Computed values

| Compound | System | Theory | Remark | Cell spin magnetic moment [Bohr magnetons] | Highest spin magnetic moment among all atomic sites [Bohr magnetons] |
|---|---|---|---|---|---|
| phenacite-type germanium(IV) nitride | neutral nitrogen vacancy (VN) (site 1 of 2), 28-atom cell | PBEsol | doubtful: the moment doesn't fit the electron count, so bands are partly filled on this k-mesh | 0.519 | 0.063 |